Computed values

## a-InGaZnO4, O atom (neighbours Ga at 1.96 Å (which has 5 O), Zn at 1.96 Å (4 O), Ga at 2.02 Å (5 O), Zn at 2.09 Å (5 O)), quenched, defect-free, sample ID 6, 1 eV broadening applied, energy calibrant: measured ZnO peak
r2SCAN with half a core hole results
remark: such values missed their lab check; a learned potential made the glass
oxygen K-edge XAS onset (0.25 Mb cross-section threshold): 532.40 eV
O K-edge absorption centroid position in the 528–548 eV window: 539.11 eV
E_peak (O K-edge XAS, peak 1 of 3): 535.3 eV
absorption peak position E_peak at the O K edge (peak 2 of 3): 539.3 eV
position of the 3rd of 3 oxygen K-edge X-ray absorption peaks: 547.1 eV